Calculated properties

Al(CH3)2 adsorbed on Al-terminated Al3Ti(110) by rev-vdW-DF2 (remark: some starts fell apart, so it may be short-lived) -> shortest Al-Ti distance (adsorbate Al, surface Ti) 2.88 angstrom, d_min(Al_ads-Al_surf) 3.02 angstrom, Al-C bond length of the adsorbed species 2.00 angstrom, C-H bond length of the adsorbed species 1.10 angstrom
Al(N(CH3)2)I adsorbed on Al-terminated γ-TiAl(110) by rev-vdW-DF2 -> shortest Al-Ti distance (adsorbate Al, surface Ti) 2.60 angstrom, d_min(Al_ads-Al_surf) 2.72 angstrom, shortest N-Al distance (adsorbate N, surface Al) 2.05 angstrom, Al-N bond length of the adsorbed species 1.96 angstrom, C-N bond length of the adsorbed species 1.48 angstrom, Al-I bond length of the adsorbed species 2.60 angstrom